Simulation summary

formula, symmetry, system, functional, remark, result
CdHgBeTe3, I4mm, under 1 GPa, r²SCAN, -, volume 25.3 Å³/atom
TiRh2Al, P4/mmm, -, optB88-vdW, doubtful: it includes the strain energy of another functional's geometry, formation energy -0.93 eV/atom